{"compound": "triclinic Li2Mn3Si2O8", "space_group": "P1, #1", "method": "PBE", "crystallographic density D_x [g cm⁻³]": 3.27, "energy above the convex hull of competing phases [meV/atom]": 43, "cohesive energy (E_coh) [eV per atom]": 5.36}